Calculated properties

PBEsol run on cubic BiO6Sr2Ta in No. 225 (remark: without LO-TO splitting) finished: highest optical phonon frequency at Γ = 835 cm⁻¹
MACE-MPA-0 (machine-learned potential) run on monoclinic As2Ca4MgP2Zn in No. 8 finished: volume per atom = 23.8 Å³ per atom